Simulation summary

- Ca2STe (R-3m): r2SCAN+rVV10 splitting of the top two valence bands 0.00 eV